DFT results

According to r²SCAN+D3(BJ), Sc2LaF3At6 (Cm, monoclinic) has a lowest q = 0 optical phonon frequency ν_opt (minus sign if imaginary) of 43.26 cm⁻¹.
At the hybrid DFT (HSE06) level, SnZr3CGe3 (P3m1) shows a lowest q = 0 optical phonon frequency ν_opt (minus sign if imaginary) of -77.52 cm⁻¹.
According to DFT-PBEsol, hexagonal diamond elemental silicon (P63/mmc, hexagonal) has a lowest q = 0 optical phonon frequency ν_opt (minus sign if imaginary) of 94.28 cm⁻¹, a directionally averaged lattice thermal conductivity κL at 300 K of 100.9 W/m·K, a lattice contribution to the thermal conductivity normal to the c axis at 300 K of 104.6 W/m·K, a lattice thermal conductivity κL along c at 300 K of 93.60 W/m·K and a direction-averaged lattice contribution to the thermal conductivity at 300 K with every element isotopically pure of 105.7 W/m·K. When Si (Fd-3m) is measured, the thermal conductivity is 150 W/(m K) (bulk). When Si (diamond, Fd-3m) is measured, the thermal conductivity is 1.48 W/(cm K), or 148 W/(m K) (300 K) and the thermal conductivity is 1.45 W/(cm K) (300 K).
According to DFT-PBEsol, ThNa2K2S4 (C2/m, monoclinic) has a lowest q = 0 optical phonon frequency ν_opt (minus sign if imaginary) of 82.18 cm⁻¹, an average high-frequency dielectric constant of 3.793 and a directionally averaged long-wavelength refractive index of 1.948.
According to PET-OMat-S (machine-learned potential), Pt4WHf (Pmmm, orthorhombic) has a lowest q = 0 optical phonon frequency ν_opt (minus sign if imaginary) of 76.66 cm⁻¹.
According to DFT (r2SCAN), Al2BPAs2 (P3m1, trigonal) has a lowest q = 0 optical phonon frequency ν_opt (minus sign if imaginary) of 70.47 cm⁻¹, a directionally averaged lattice thermal conductivity κL at 300 K of 12.03 W/m·K, a lattice contribution to the thermal conductivity normal to the c axis at 300 K of 10.64 W/m·K, a lattice thermal conductivity κL along c at 300 K of 14.80 W/m·K and a direction-averaged lattice contribution to the thermal conductivity at 300 K with every element isotopically pure of 12.04 W/m·K.
According to PET-OMAD-S (machine-learned potential), AlAgC4P2N2 (Cmm2, orthorhombic) has a lowest q = 0 optical phonon frequency ν_opt (minus sign if imaginary) of 36.70 cm⁻¹.
According to DFT-PBEsol, ZnLiKO2 (P3m1, trigonal) has a lowest q = 0 optical phonon frequency ν_opt (minus sign if imaginary) of 115.6 cm⁻¹, an average high-frequency dielectric constant of 3.703, a directionally averaged lattice thermal conductivity κL at 300 K of 6.183 W/m·K, a lattice contribution to the thermal conductivity normal to the c axis at 300 K of 7.304 W/m·K, a lattice thermal conductivity κL along c at 300 K of 3.941 W/m·K and a direction-averaged lattice contribution to the thermal conductivity at 300 K with every element isotopically pure of 6.286 W/m·K.
At the DFT (r2SCAN) level, YLaMg4 (F-43m, cubic) shows a lowest q = 0 optical phonon frequency ν_opt (minus sign if imaginary) of 78.37 cm⁻¹.
According to DFT-PBEsol, MgGaInO4 (Imma, orthorhombic) has a lowest q = 0 optical phonon frequency ν_opt (minus sign if imaginary) of 93.18 cm⁻¹, an average high-frequency dielectric constant of 3.939, a directionally averaged lattice thermal conductivity κL at 300 K of 15.18 W/m·K, a direction-averaged lattice contribution to the thermal conductivity at 300 K with every element isotopically pure of 15.25 W/m·K and a directionally averaged long-wavelength refractive index of 1.985.
According to optB88-vdW, GaNiTa (F-43m, cubic) (biaxial ε∥ = -1%, (001) plane) has a lowest q = 0 optical phonon frequency ν_opt (minus sign if imaginary) of 189.4 cm⁻¹.
According to PET-OMAD-S+D3(BJ) (machine-learned potential), Cd4SSeTe2 (P-42m, tetragonal) (sheared by +6.75% between the [001] and [100] axes) has a lowest q = 0 optical phonon frequency ν_opt (minus sign if imaginary) of 30.21 cm⁻¹.
At the DFT (r2SCAN) level, SnZn2SiAs4 (I-42m, tetragonal) (+1.6% biaxial strain parallel to (001), zero out-of-plane strain) shows a lowest q = 0 optical phonon frequency ν_opt (minus sign if imaginary) of 73.56 cm⁻¹.
At the DFT-PBEsol level, ScInAl2O6 (P-3m1) shows a lowest q = 0 optical phonon frequency ν_opt (minus sign if imaginary) of 110.0 cm⁻¹, an average high-frequency dielectric constant of 4.027, a directionally averaged long-wavelength refractive index of 2.007 and an extraordinary minus ordinary refractive index of -0.068.
At the DFT-PBEsol level, chromium sesquioxide (Cr2O3) (R-3c, rhombohedral) (remark: not the ground state) shows a lowest q = 0 optical phonon frequency ν_opt (minus sign if imaginary) of 235.8 cm⁻¹.
At the r²SCAN+rVV10 level, PtTe5 (Cmmm, orthorhombic) (under an applied pressure of 4.5 GPa) shows a lowest q = 0 optical phonon frequency ν_opt (minus sign if imaginary) of 35.68 cm⁻¹.